| compound | symmetry | system | method | remark | result |
|---|---|---|---|---|---|
| gaseous Si(NMe2)(OH) | - | name: (dimethylamido)(hydroxo)silicon | binary-encounter-Bethe (BEB) theory on Hartree-Fock orbitals with an ωB97M-V threshold | this method missed its lab check | total electron ionization (EI) cross-section maximum 12.4 Å² |
| bare, unpassivated (100) TiN | - | C atom (bonded to H and 2 C; one of 5 alike) of intact adsorbed aniline, coverage 0.86 per nm² | r²SCAN ΔSCF on r²SCAN+rVV10 geometries | not checked against measurements | core-level C 1s binding-energy shift (relative to C bonded to H and 2 C in gaseous aniline, a mean over 5 such atoms, after adding the adsorbate-free surface's work function) -2.01 eV; initial-state part of the C 1s shift (relative to C bonded to H and 2 C in gaseous aniline, a mean over 5 such atoms, after adding the adsorbate-free surface's work function) 0.87 eV; final-state (screening) part of the C 1s shift (relative to C bonded to H and 2 C in gaseous aniline, a mean over 5 such atoms, after adding the adsorbate-free surface's work function) -2.88 eV |
| reaction Co(acac)2* → Co(acac)* + acac* on Co/Si-terminated CoSi(100) precovered with 14.1 Si per nm² | - | 1.56 nm² cell, acac: acetylacetonate | optB88-vdW//rev-vdW-DF2 | the same calculation in rev-vdW-DF2 missed its lab check on clean surfaces' barriers; the surface itself rearranges; DFT didn't follow the whole path | saddle-point energy with respect to the gaseous reactant -1.74 eV |
| Li-Si codoped zincblende AlN with 2.08% and 4.17% of the cations replaced, respectively | - | stress-free, one quasi-random Al45Si2LiN48 cell | r2SCAN meta-GGA | not checked against measurements | energy referenced to the wurtzite polymorph 56.2 meV per formula unit |
| Ni at the fcc Cu Σ17(410)[001] symmetric tilt grain boundary | - | substituting for Cu 2.2 Å from the boundary plane, one solute atom per 0.79 nm² | r2SCAN meta-GGA | this method missed its lab check | E_seg vs. substitutional solute in bulk Cu (E_seg < 0: segregation favored) 0.05 eV |
| ordered Hf0.5Zr0.5O2 | P21 | Zr-site Pd (Pd_Zr), an ordered alloy | HSE06 hybrid DFT | less sure for a partly filled d or f shell; the host's gap may be too narrow | (2-/3-) charge transition level above the VBM 3.80 eV; (2-/3-) charge transition level below the CBM 1.93 eV; (3-/4-) charge transition level above the VBM 4.41 eV; (3-/4-) charge transition level below the CBM 1.32 eV |
| α-quartz GeO2 | P3121 | Ru on Ge's site | DD-RSH-CAM | - | classical electron capture barrier for charge state +1 2.63 eV |
| amorphous oxide of In and Ga in the atomic ratio 1:5 | - | O atom (bonded to 3 Ga at 1.85 to 2.02 Å), defect-free, quenched sample 7 | HSE06 on r²SCAN geometries | such values missed their lab check; a learned potential made the glass | ¹⁷O quadrupole coupling C_Q (eQV_zz/h) 5.56 MHz |
| a-In–Ga–Zn–O with cation ratio In:Ga:Zn = 3:1:1 | - | In atom (neighbours O at 2.09, 2.10, 2.28 and 2.29 Å; H at 1.91 Å; nearest metal Ga at 3.19 Å; 1.91 Å from the defect) at an O vacancy holding one H (charge +1; as H on metal; the missing O was bonded to 4 In; nearest metals In at 2.1 Å, In at 2.2 Å, In at 2.6 Å, In at 2.6 Å and In at 3.7 Å) | HSE06 ΔSCF on r²SCAN geometries | not checked against measurements; a learned potential made the glass; without the cell's charged background, about 0.2 eV higher per unit of positive charge | In 3d core-level binding energy shift relative to the In average in the defect-free film 0.56 eV |
| o-Hf0.5Zr0.5O2(100) on a-SiO2 | - | O atom (bonded to 1 Si at 1.65 Å, 1 Hf at 2.08 Å and 1 Zr at 2.31 Å; 3.2 Å from the defect's centre; 0.9 Å into the orthorhombic Hf0.5Zr0.5O2 from the interface) at an O vacancy (charge +2; 1.9 Å into the amorphous SiO2 from the interface) in a stack | HSE06 ΔSCF | atoms' shifts narrowly missed their lab check; one small model of the interface; the alloy is an ordered stand-in; includes a wider rearrangement of the stack; atoms move off their sites; the defect has rebonded away from its first site | O 1s CLS vs. the same atom with the defect absent 1.43 eV |
| diamond (carbon) | - | substitutional Li impurity (Li_C), charge -1, spin 1, about Cs symmetry, nucleus: C with 3 C at 1.47 to 1.50 Å and 1 Li at 1.71 Å, 2.84 Å from the atom with the most spin | r²SCAN on HSE06 geometries | - | local spin population from Voronoi analysis 0.230 electrons |
| SiHF3(ads) → SiF3(ads) + H(ads) on the Rh(100) surface | - | - | RPBE//rev-vdW-DF2 | not checked against measurements | reaction energy relative to isolated adsorbed species, without coadsorbate interactions -1.08 eV |
| bare, unpassivated (110) In0.5Ga0.5As | - | surface In atom (bonded to 3 As, and to 2 F of the adsorbate; 2.4 Å below the adsorbate-free surface's top heavy atom) beside reacted ClF3 (split into Cl (on As and In), F (on Ga), F (on In) and F (on Ga and In)), coverage 0.69 per nm² | r²SCAN+rVV10 | the alloy is an ordered stand-in; other products may be lower | smallest bond length d(In–As) 2.61 Å; In-As bond length (max) 2.64 Å; minimum substrate–adsorbate bond length d(In–F) 2.11 Å; distance from In to its farthest bonded F neighbour in the adsorbate 2.27 Å |
| a-In–Ga–Zn–O with cation ratio In:Ga:Zn = 1:3:2 | - | Ga atom (bonded to 6 O; to 5 O without the defect; 3.99 Å from the defect) at an O vacancy (charge 0; the missing O was bonded to 1 In and 2 Zn; nearest metals Zn at 1.8 Å, In at 1.8 Å, Zn at 1.8 Å, In at 3.4 Å and In at 3.4 Å) | r2SCAN meta-GGA | such values missed their lab check; a learned potential made the glass | ⁷¹Ga NMR quadrupolar coupling parameter C_Q -21.1 MHz; EFG asymmetry parameter η 0.52 |
| the gas-phase ligand exchange RuOF4 + Al(CH3)2Cl → RuOClF3 + Al(CH3)2F | - | - | PW6B95-D3(BJ)//ωB97X-D3(BJ) | not checked against measurements | ΔH_r(T = 298 K) -66.5 kJ/mol |
| diamond-cubic germanium | Fd-3m | Si–vacancy pair (v_Ge–Si_Ge), net spin 2 μB at charge -2 and 1 μB at charge -3 | DD-r²SCAN | the spin is unsure; the pair isn't bound at some charges; depends on the cell's size; from an extrapolated curve; such barriers missed their lab check, and real ones can be far lower | classical electron trapping barrier from configuration-coordinate potential energy curves, defect charge -2 before capture 0.03 eV |